LDA predicts that Hf incorporated on the Y sublattice (Hf_Y) in CrB-type YSi (1 in every 16 substituted) (remark: doubtful: it includes the strain energy of another functional's geometry) has a substitution energy of 0.56 eV. r2SCAN gives Ag1 Ca1 Sr1 (space group C2/m) a volume of 35.5 Å³ per atom. HSE06 gives a (010) slab of Ge1 Hf2 Ni1 Si1 (space group C2/m) (5.8 Å thin film) a calculated band gap of 0.00 eV. r2SCAN gives Cl incorporated on the Se sublattice (Cl_Se) in ordered CdSe₀.₁₂₅Te₀.₈₇₅ (space group P3m1) (1 in every 4 substituted) (remark: doubtful: the moment doesn't fit the electron count, so bands are partly filled on this k-mesh) a net spin moment of the cell of 0.775 μB and a largest spin moment on one atom of 0.052 μB. PET-MAD-S 1.6 (machine-learned potential) predicts that Al2 Mg1 Zn2 (space group I4/mmm) has a lowest optical phonon at the zone centre (negative if imaginary) of 110.0 cm⁻¹. r2SCAN+SOC gives a neutral Rh-on-Zn antisite defect (Rh_Zn) in La1 Rh2 Zn3 (space group P6/mmm) (36-atom supercell, referenced to the pure elements) (remark: doubtful: it includes the strain energy of another functional's geometry) a formation energy of 0.31 eV. r2SCAN+D3(BJ) gives S incorporated on the Se sublattice (S_Se) in Bi3 Sb1 Se1 Te5 (space group R3m) (1 in every 4 substituted) a lattice constant a of 4.317 Å, a lattice constant c of 61.69 Å, a mean distance from the doped site to its 3 nearest neighbours of 2.774 Å and a change in volume per atom of -0.407 %. HSE06+D3(BJ) predicts that Sb substituting for Pt in 1T-PtSe2 (space group P-3m1) (1 in 9) (remark: doubtful: it relaxed to a cell whose proportions differ from the given one's by over 8%) has a substitution energy of 1.30 eV. HSE06 gives the (001) surface of Ba2Si (space group Pnma) (19.9 Å film) an ionization potential of 2.04 eV. vdW-DF predicts that a (001) slab of LiInSi₂O₆ pyroxene (7.6 Å thin film) has an ionization potential of 6.04 eV. HSE06 predicts that MoRu3 (space group P63/mmc) has an elastic constant C33 of 665.4 GPa, an elastic constant C44 of 190.2 GPa, a Poisson's ratio (Hill average) of 0.265, a longitudinal speed of sound in a polycrystal of 7.028 km/s, a transverse speed of sound in a polycrystal of 3.977 km/s and an elastic Debye temperature of 550.4 K. r2SCAN predicts that Nb2 Ru1 Ta2 (space group C2/m) has a density of states within about 0.4 eV of the Fermi level of 0.594 states/eV per atom and an energy of mixing from Nb4Ru and Ta4Ru in the R-3m structure of -43.34 meV/atom. HSE06 gives a neutral Se vacancy (site 3 of 3) in Cd4Se3Te (space group Pm) (32-atom cell, from the pure elements) (remark: doubtful: it includes the strain energy of another functional's geometry) a formation energy of 3.04 eV. r2SCAN predicts that a (001) slab of Ir1 Ta1 (space group Pmma) (14.4 Å thin film) has a mean distance to the nearest neighbour of 2.713 Å, a distance between the film's outermost nuclei of 13.45 Å and a shortest distance between two atoms of 2.675 Å. HSEsol predicts that a (100) slab of Am1 Cl1 O1 (space group P4/nmm) (5.9 Å thin film) has a largest spin moment on one atom of 5.407 μB. r2SCAN+rVV10 predicts that a neutral Br monovacancy (V_Br) (next to 3 Ca) in a sheet of Br6 Ca2 Mn1 (supercell of 27 atoms) (remark: doubtful) has an ionization potential of 3.25 eV. r2SCAN+SOC gives a (100) slab of Ag1 Pd2 Sc2 (space group P4/mbm) (7.3 Å thin film) (remark: doubtful: it includes the strain energy of another functional's geometry) a surface energy of 1.52 J/m². PBEsol gives the (10-10) surface of FrMnBr3 (space group P63/mmc) (6.6 Å film) (remark: not the ground state) a largest spin moment on one atom of 4.451 μB. HISS predicts that Sn incorporated on the Se sublattice (Sn_Se) (site 1 of 3) in wurtzite-stannite MgCu₂SiSe₄ (dopant: Sn, 12.5%) has a calculated widest gap near the Fermi level of 0.257 eV. r2SCAN predicts that a neutral Pt monovacancy (V_Pt) (5-fold site) in Ni1 Pt3 Si4 Zr2 (space group P4̄m2) (supercell of 40 atoms) has a density of states within about 0.4 eV of the Fermi level of 0.414 states/eV per atom. HSE06 predicts that a (100) slab of Ga1 In1 Sr1 Zn2 (space group I4mm) (4.4 Å thin film) has a density of states within about 0.2 eV of the Fermi level of 0.496 states/eV per atom. PET-OMAD-S+D3(BJ) (machine-learned potential) gives Br4 I2 K1 Rb1 Te1 (space group Cm) an energy of mixing from K2TeBr4I2 and Rb2TeBr4I2 in the C2/m structure of 1.347 meV/atom. PBEsol gives a (010) slab of Co1 Fe1 Pt2 (space group Cm) (8.0 Å thin film) a density of states within about 0.2 eV of the Fermi level of 1.011 states/eV per atom, a spin polarisation near the Fermi level of -60.63 % and a largest spin moment on one atom of 3.110 μB. HSE06 predicts that Pb incorporated on the Se sublattice (Pb_Se) (site 1 of 2) in ε-InSe (dopant: Pb, 25%) has a calculated gap between filled and empty levels of 0.000 eV. PBEsol gives the (10-10) surface of TiNiSi (space group P-62m) (15.7 Å film) a density of states within about 0.2 eV of the Fermi level of 0.781 states/eV per atom. r2SCAN+rVV10 predicts that O incorporated on the P sublattice (O_P) in Ca1 Cu4 P2 (space group R3̄m) (1 in every 8 substituted) has a substitution energy of -1.11 eV. PET-OMat-S (machine-learned potential) predicts that Al1 Mo1 Ni1 W5 (space group Pmm2) has a volume of 15.3 Å³ per atom. r2SCAN predicts that the (110) surface of SrY4Rh5 (space group P4/mmm) (4.8 Å film) has a surface energy of 1.13 J/m². HSEsol gives a (100) slab of Cu1 In1 Mg2 S4 (space group I4̄2m) (8.4 Å thin film) (remark: doubtful: it includes the strain energy of another functional's geometry) a surface energy of 1.24 J/m². r2SCAN predicts that Bi incorporated on the Ge sublattice (Bi_Ge) (next to 4 Mo and 2 Ni) in Ge3 Mo1 Ni2 (space group Pmc2₁) (1 in every 12 substituted) has a lattice constant a of 3.555 Å, a lattice constant b of 8.983 Å, a lattice constant c of 5.440 Å, a mean distance from the doped site to its 6 nearest neighbours of 2.640 Å and a change in volume per atom of 3.163 %. r2SCAN+SOC predicts that a (110) slab of Cu8 In1 (space group I4/mmm) (11.0 Å thin film) (remark: doubtful: it includes the strain energy of another functional's geometry) has a surface energy of 1.80 J/m². PBEsol gives the (010) surface of Bi2InSbTe6 (space group Imm2) (12.7 Å film) (remark: doubtful: the cells may differ in a second way, such as a distortion that only some of them made, so their differences needn't come from the stated change) a surface energy of 0.23 J/m².